DFT results

r2SCAN+U predicts that trigonal TlInUCl6 (P-31c, No. 163) has a ⟨V_Bader⟩(Tl) of 34.4 Å³, a ⟨V_Bader⟩(In) of 32.5 Å³, a ⟨V_Bader⟩(U) of 19.1 Å³ and a ⟨V_Bader⟩(Cl) of 35.6 Å³. r2SCAN meta-GGA predicts that orthorhombic Rb2PtClF3 (Amm2, No. 38) has a ⟨V_Bader⟩(Rb) of 25.5 Å³, a ⟨V_Bader⟩(Pt) of 22.0 Å³, a ⟨V_Bader⟩(Cl) of 31.1 Å³ and a ⟨V_Bader⟩(F) of 15.4 Å³. r2SCAN meta-GGA gives tetragonal ZrFe4P2 (P4_2/mnm, No. 136) a ⟨V_Bader⟩(Zr) of 13.3 Å³, a ⟨V_Bader⟩(Fe) of 11.0 Å³ and a ⟨V_Bader⟩(P) of 16.3 Å³. r2SCAN meta-GGA gives monoclinic AgBiO(AsO4) (C2/c, No. 15) a ⟨V_Bader⟩(Ag) of 20.0 Å³, a ⟨V_Bader⟩(Bi) of 15.3 Å³, a ⟨V_Bader⟩(As) of 8.1 Å³ and a ⟨V_Bader⟩(O) of 15.3 Å³. r2SCAN+rVV10 predicts that monoclinic BaYAuSe3 (P2_1/m, No. 11) has a ⟨V_Bader⟩(Ba) of 26.7 Å³, a ⟨V_Bader⟩(Y) of 14.9 Å³, a ⟨V_Bader⟩(Au) of 22.6 Å³ and a ⟨V_Bader⟩(Se) of 33.1 Å³. r2SCAN meta-GGA predicts that La2Rh6P (Fm-3m) has a ⟨V_Bader⟩(La) of 18.3 Å³, a ⟨V_Bader⟩(Rh) of 17.8 Å³ and a ⟨V_Bader⟩(P) of 11.9 Å³. r2SCAN+rVV10 gives triclinic C26H16F8P2 (P-1, No. 2) a ⟨V_Bader⟩(C) of 10.6 Å³, a ⟨V_Bader⟩(H) of 6.4 Å³, a ⟨V_Bader⟩(P) of 15.0 Å³ and a ⟨V_Bader⟩(F) of 15.5 Å³. r2SCAN meta-GGA gives monoclinic Ti5Pd5Cu2 (C2/m, No. 12) a ⟨V_Bader⟩(Ti) of 11.2 Å³, a ⟨V_Bader⟩(Pd) of 19.0 Å³ and a ⟨V_Bader⟩(Cu) of 13.8 Å³. r2SCAN meta-GGA predicts that triclinic YMo6Se4S4 (P1, No. 1) has a ⟨V_Bader⟩(Y) of 16.1 Å³, a ⟨V_Bader⟩(Mo) of 13.7 Å³, a ⟨V_Bader⟩(Se) of 26.3 Å³ and a ⟨V_Bader⟩(S) of 23.4 Å³. r2SCAN+U gives triclinic RbCe2Br8 (P-1, No. 2) a ⟨V_Bader⟩(Rb) of 30.9 Å³, a ⟨V_Bader⟩(Ce) of 19.5 Å³ and a ⟨V_Bader⟩(Br) of 40.1 Å³. r2SCAN meta-GGA predicts that CaLaGe3 (Cmcm) has a ⟨V_Bader⟩(Ca) of 14.8 Å³, a ⟨V_Bader⟩(La) of 24.1 Å³ and a ⟨V_Bader⟩(Ge) of 27.7 Å³. r2SCAN+rVV10 gives rhombohedral AlBr3·6H2O (R-3c, No. 167) a ⟨V_Bader⟩(Al) of 3.1 Å³, a ⟨V_Bader⟩(O) of 17.3 Å³, a ⟨V_Bader⟩(H) of 2.0 Å³ and a ⟨V_Bader⟩(Br) of 42.0 Å³. r2SCAN+rVV10 gives monoclinic ScIn4I7 (C2/m, No. 12) a ⟨V_Bader⟩(Sc) of 11.2 Å³, a ⟨V_Bader⟩(In) of 32.2 Å³ and a ⟨V_Bader⟩(I) of 46.2 Å³. r2SCAN+U gives triclinic Mn2FeGaO6 (P1, No. 1) a ⟨V_Bader⟩(Mn) of 7.9 Å³, a ⟨V_Bader⟩(Fe) of 7.9 Å³, a ⟨V_Bader⟩(Ga) of 7.3 Å³ and a ⟨V_Bader⟩(O) of 11.8 Å³. r2SCAN meta-GGA predicts that Bi2CdO4 (I41/amd) has a ⟨V_Bader⟩(Bi) of 25.0 Å³, a ⟨V_Bader⟩(Cd) of 14.9 Å³ and a ⟨V_Bader⟩(O) of 14.3 Å³. r2SCAN meta-GGA gives tetragonal Ni12SiAs3 (P4/mmm, No. 123) a ⟨V_Bader⟩(Ni) of 10.3 Å³, a ⟨V_Bader⟩(Si) of 10.9 Å³ and a ⟨V_Bader⟩(As) of 13.9 Å³. r2SCAN+rVV10 predicts that orthorhombic Ba2BiSbTe5 (Cmc2_1, No. 36) has a ⟨V_Bader⟩(Ba) of 29.2 Å³, a ⟨V_Bader⟩(Bi) of 27.6 Å³, a ⟨V_Bader⟩(Sb) of 29.9 Å³ and a ⟨V_Bader⟩(Te) of 44.1 Å³. r2SCAN+rVV10 gives tetragonal Li2HgGeSe4 (I-42m, No. 121) a ⟨V_Bader⟩(Li) of 3.6 Å³, a ⟨V_Bader⟩(Hg) of 27.1 Å³, a ⟨V_Bader⟩(Ge) of 15.7 Å³ and a ⟨V_Bader⟩(Se) of 35.8 Å³. r2SCAN meta-GGA predicts that orthorhombic ScPdGa4 (Cmcm, No. 63) has a ⟨V_Bader⟩(Sc) of 12.3 Å³, a ⟨V_Bader⟩(Pd) of 19.9 Å³ and a ⟨V_Bader⟩(Ga) of 17.5 Å³. r2SCAN meta-GGA predicts that Sr4InSn3 (Pmm2) has a ⟨V_Bader⟩(Sr) of 22.9 Å³, a ⟨V_Bader⟩(In) of 46.4 Å³ and a ⟨V_Bader⟩(Sn) of 48.0 Å³. r2SCAN meta-GGA gives monoclinic Li5IrO6 (C2/m, No. 12) a ⟨V_Bader⟩(Li) of 2.8 Å³, a ⟨V_Bader⟩(Ir) of 9.9 Å³ and a ⟨V_Bader⟩(O) of 13.1 Å³. r2SCAN meta-GGA predicts that trigonal SrCaZn2Sn2 (P-3m1, No. 164) has a ⟨V_Bader⟩(Sr) of 21.2 Å³, a ⟨V_Bader⟩(Ca) of 15.2 Å³, a ⟨V_Bader⟩(Zn) of 22.5 Å³ and a ⟨V_Bader⟩(Sn) of 39.0 Å³. r2SCAN meta-GGA predicts that BaPdO3 (P63cm) has a ⟨V_Bader⟩(Ba) of 23.7 Å³, a ⟨V_Bader⟩(Pd) of 11.0 Å³ and a ⟨V_Bader⟩(O) of 13.5 Å³. r2SCAN meta-GGA predicts that orthorhombic Sr3Hf2O7 (Ccce, No. 68) has a ⟨V_Bader⟩(Sr) of 17.1 Å³, a ⟨V_Bader⟩(Hf) of 9.7 Å³ and a ⟨V_Bader⟩(O) of 14.9 Å³.